PBE gives TaNbN$_2$ (C2) an avg. NN distance at the N site (6 neighbors) of 2.239 Å.